First-principles data

- N dangling bond (backed by two Si) with O in place of the N near the interface of nitrided SiO2 on Si(001), at a depth of 2.0 Å in amorphous SiO2 from interface 2: hybrid DFT (HSE06) (remark: one site in one model; shallow levels aren't counted) stable charge state throughout the Si band gap 0.00 e